compound & symmetry & case & theory & remark & result & experiment \\
\hline
CuSn3As5 & P21/m & - & r2SCAN+rVV10 & - & formation energy 0.0 eV per atom & - \\
Al$_{2}$RuVO$_{6}$ & #155 & - & r2SCAN+U & - & net magnetic moment 0.0 μB per atom & - \\
Si$_{3}$B$_{22}$C$_{4}$ & #8 & - & HSE06 & - & calculated least direct gap 3.38 eV & - \\
FeRu$_{2}$RhAl$_{5}$ & #63 & - & r2SCAN & - & net magnetic moment 0.0 μB per atom & - \\
MgTi$_{3}$O$_{4}$N$_{2}$ & #1 & - & r2SCAN & - & net magnetic moment 0.0 μB per atom & - \\
Ca2AlVO6 & P21 & - & r2SCAN & - & net magnetic moment 0.0 μB per atom & - \\
CrNbO$_{5}$ & #85 & - & r2SCAN+U+rVV10 & - & density 4.20 g/cm³; energy above competing phases 104 meV/atom; states at Fermi level 0.30 per eV per atom & - \\
MgVSiO4 & Pnma & (010) surface & r2SCAN & - & surface energy 1.5 J/m² & - \\
Nb$_{2}$V$_{4}$O$_{9}$ (011) & #9 & - & r2SCAN & may be polar & surface energy 1.5 J/m² & - \\
Re3HSe4 & Cmcm & - & r2SCAN+rVV10 & - & bulk modulus 54 GPa & - \\
Tm$_{2}$Cr$_{2}$O$_{7}$ & #4 & - & r2SCAN+U & - & formation energy -3.0 eV per atom & - \\
Fe$_{6}$CoIrPt & #164 & - & r2SCAN & - & bulk modulus 206 GPa & - \\
RuWO5 & P21 & - & r2SCAN+rVV10 & - & formation energy -1.8 eV per atom & - \\
CaNbO$_{3}$ (012) & #62 & - & r2SCAN & - & surface energy 1.5 J/m² & - \\
corundum-type indium oxide & #167 & - & r2SCAN+rVV10 & - & density 7.30 g/cm³; cohesive energy 4.66 eV/atom & density = 7.3115 g/cm³ (α, corundum); In2O3 (Ia-3): cohesive energy = 4.46 eV per atom (heats of formation) \\
Er$_{8}$Mn$_{7}$O$_{24}$ & #2 & - & r2SCAN+U & 4f levels left out & calculated band gap 0.0 eV & - \\